Na3CrSiCO7 [P2_1/m] / PBEsol+U / magnetic moment per atom 0.23 μB per atom
In2Ga4PAs5 [Cm], neutral As vacancy (site 5 of 5), 36-atom cell / r2SCAN / average outward displacement of the defect's nearest neighbors -0.215 Å / maximum atomic displacement in the host lattice 0.696 Å
HfTiTaPd [P4mm] / HISS / average DOS within approximately ±0.2 eV of the Fermi level 0.649 states/eV per atom / mean Fermi speed 5.394 10⁵ m/s
Cs2Y2S3Te [P3m1], (11-20) surface, 6.2 Å film / HSE06 / calculated Eg (direct) 2.389 eV
tetragonal Pt3Al [P4/mbm], Na incorporated on the Pt sublattice (Na_Pt) (site 3 of 3), 1 out of 24 / r2SCAN / average DOS within approximately ±0.4 eV of the Fermi level 0.465 states/eV per atom
Y3Pt2Ni [P21/m], neutral Y vacancy (next to 2 Ni and 5 Pt), 24-atom cell / r2SCAN / average outward displacement of the defect's nearest neighbors 0.049 Å / maximum atomic displacement in the host lattice 0.154 Å
SrAu2SiSe4 [I222] / PBEsol / reciprocal of the direction-averaged inverse hole effective mass 0.366 m_0 / Hill-averaged shear modulus GH 8.74 GPa / Hill-averaged Young's modulus 24.02 GPa / Voigt-Reuss-Hill Poisson ratio ν_VRH 0.375 / polycrystalline P-wave velocity 2.540 km/s
OsTlOCl4 [C2/m], sheet, 2 layers / LDA / average DOS within approximately ±0.2 eV of the Fermi level 0.446 states/eV per atom